When Fe3(BO3)F3 in P63/m (at 600 K) is calculated with r²SCAN+U, the cutoff frequency for 50% of the phonon heat transport is 65 1/cm and the cutoff frequency for 90% of the phonon heat transport is 216 1/cm.
We ran r²SCAN on Mg2CaTeO6 in R3 (at 300 kelvin) and found that its cutoff frequency for 50% of the phonon heat transport is 75 1/cm and its cutoff frequency for 90% of the phonon heat transport is 183 1/cm.